Simulation summary

According to r²SCAN molecular dynamics, the recoil ejection of Cl from the surface of pristine Al(100) after an uptake of 0.8 Cl atoms nm⁻² (Cl knocked outward at 0° to the surface normal, no atom higher, 2 Cl-Al bonds to the substrate, 1.27 nm² supercell at 0 K) (remark: this method missed its lab check on differences between elements' cohesive energies; the fragment may still share charge with the slab where its flight was stopped) has a recoil energy at the ejection threshold of 3.88 eV and an Eth(recoil)/E_removal(frozen atoms) of 1.13.